First-principles data

With r2SCAN, we obtain for SrCa2As2 (space group P-3m1) (+1.2% biaxial strain in the (0001) plane) an a of 4.868 Å, a lattice constant c of 7.532 Å, a crystallographic density Dx of 3.412 g/cm3, a mean nearest-neighbour distance of 3.012 Å, a shortest Ca nearest-neighbour distance of 2.926 Å and a maximum first-shell bond length around calcium of 3.053 Å. With RPA@r2SCAN, we obtain for Al4N3P (space group Cm) a formation energy from the elements of -1.16 eV/atom. Calculations on TiPt2Ni (space group I4/mmm) with PBEsol yield a N(E) within ~0.2 eV of EF of 0.674 states/eV per atom, a mean Fermi velocity ⟨vF⟩ of 3.096 10⁵ m/s, an orientationally averaged unscreened plasma frequency of 4.086 eV, an unscreened plasma energy in the basal plane of 3.788 eV, an unscreened plasma frequency along c of 4.623 eV and a product of resistivity and electron mean free path, averaged over directions of 13.13 10⁻¹⁶ Ω m². Calculations on Ta5MoSi2 (space group P-4m2) with PBEsol (remark: doubtful) yield a ρab (phonon-limited, 300 K) of 98.23 μΩ-cm, a phonon-limited resistivity along the c axis at 300 K of 142.1 μΩ-cm, a total EPC strength λ of 1.050 and an electron mean free path at 300 K of 1.484 nm.